Calculations on the etch step (*NH)3SiF + H2O(g) → (*NH)2SiF(OH) + *NH2 (H2O breaking the Si-N back bond; NH in place of three of the site's O neighbours) on SiO$_2$(101) (α-cristobalite) with a surface hydroxyl density of 4.9 nm⁻² in the form of single silanols (lateral cell area of 1.63 nm²) with r2SCAN+rVV10 yield a product-state length of the new Si-O bond of 1.65 Å and a product-state length of the new N-H bond of 1.01 Å.